DFT results

| Formula | Symmetry | Case | Theory | Result |
|---|---|---|---|---|
| antiperovskite SnSr3O | - | +0.8% [001] uniaxial strain | optPBE-vdW | wavenumber of the lowest-lying optical phonon at the Brillouin zone centre (negative if imaginary) 79.74 cm⁻¹ |
| NbOClBr2 | C2 | -1.6% [100] uniaxial strain | r2SCAN+D3(BJ) | longest Nb bond length in the first coordination shell 1.778 Å; average Poisson strain 0.144 % |